Simulation summary

amorphous InGaZnO4 cooled from the melt at 3 K/ps, Zn atom (bonded to 4 O; 2.78 Å from the defect) at an O vacancy holding two H (charge 0; as two H on metals; the missing O was bonded to 2 In, 1 Ga and 1 Zn; nearest metals Ga at 1.7 Å, Zn at 2.0 Å, In at 2.2 Å, In at 2.6 Å and Zn at 3.3 Å) by DFT (r2SCAN) (remark: such values missed their lab check; a learned potential made the glass) -> C_Q (e²qQ/h) of ⁶⁷Zn -16.1 MHz, asymmetry parameter of the nuclear quadrupole interaction 0.14
amorphous 1:1:4 indium-gallium-zinc oxide, Zn atom (bonded to 4 O; 3.28 Å from the defect) at an O vacancy (charge 0; the missing O was bonded to 1 In, 1 Ga and 1 Zn; nearest metals In at 1.9 Å, Zn at 2.0 Å, Ga at 2.0 Å, Zn at 3.2 Å and Zn at 3.3 Å) by HSE06 on r2SCAN geometries (remark: such values missed their lab check; a learned potential made the glass; it may ionize in a larger cell; the sign means little, as η is near 1) -> C_Q (e²qQ/h) of ⁶⁷Zn 15.8 MHz
amorphous In-Ga-Zn oxide (In:Ga:Zn = 3:1:2), Zn atom (bonded to 4 O; 2.86 Å from the defect) at interstitial H (charge +1; as a hydroxyl; nearest metals Ga at 2.7 Å, In at 2.8 Å, In at 2.8 Å, In at 2.8 Å and Zn at 2.9 Å) by HSE06 on r2SCAN geometries (remark: such values missed their lab check; a learned potential made the glass; includes a lasting rearrangement of the glass) -> C_Q (e²qQ/h) of ⁶⁷Zn 41.7 MHz
amorphous 2:1:2 indium-gallium-zinc oxide, Zn atom (bonded to 5 O at 1.95 to 2.36 Å), defect-free, quenched sample 3 by LAK on r2SCAN geometries (remark: such values missed their lab check; a learned potential made the glass; the sign means little, as η is near 1) -> C_Q (e²qQ/h) of ⁶⁷Zn 21.0 MHz
amorphous 5:1:6 indium-gallium-zinc oxide, Zn atom (bonded to 4 O; 2.41 Å from the defect) at an O vacancy (charge +2; the missing O was bonded to 1 In, 1 Ga and 1 Zn; nearest metals Zn at 2.4 Å, Ga at 2.7 Å, In at 2.8 Å, Zn at 3.2 Å and Zn at 3.3 Å) by DFT (r2SCAN) (remark: such values missed their lab check; a learned potential made the glass) -> C_Q (e²qQ/h) of ⁶⁷Zn -24.1 MHz, asymmetry parameter of the nuclear quadrupole interaction 0.86
a-In-Zn-O (cation ratio In:Zn = 1:3), Zn atom (bonded to 4 O; 2.96 Å from the defect) at interstitial H (charge -1; as H on metal; nearest metals Zn at 1.6 Å, Zn at 1.9 Å, In at 2.9 Å, Zn at 3.0 Å and Zn at 3.0 Å) by LAK on r2SCAN geometries (remark: such values missed their lab check; a learned potential made the glass; usually not the lowest form at this charge) -> C_Q (e²qQ/h) of ⁶⁷Zn -22.7 MHz
amorphous 1:3:2 indium-gallium-zinc oxide, Zn atom (bonded to 4 O; 3.38 Å from the defect) at interstitial H (charge +1; as a hydroxyl; nearest metals Ga at 2.3 Å, Zn at 2.4 Å, Ga at 3.3 Å, Zn at 3.3 Å and Zn at 3.4 Å) by HSE06 on r2SCAN geometries (remark: such values missed their lab check; a learned potential made the glass) -> C_Q (e²qQ/h) of ⁶⁷Zn -7.9 MHz
amorphous In-Ga-Zn oxide (In:Ga:Zn = 4:2:3), Zn atom (bonded to 3 O; to 4 O without the defect; 2.62 Å from the defect) at an O vacancy (charge 0; the missing O was bonded to 2 In and 2 Zn; nearest metals In at 1.7 Å, In at 2.2 Å, Zn at 2.2 Å, Zn at 2.6 Å and In at 3.4 Å) by HSE06 on r2SCAN geometries (remark: such values missed their lab check; a learned potential made the glass) -> C_Q (e²qQ/h) of ⁶⁷Zn 55.2 MHz